First-principles data

## TlSbTeO6(11-20) surface (No. 149), film 5.3 angstroms in thickness
HSE results
electron affinity: 3.65 eV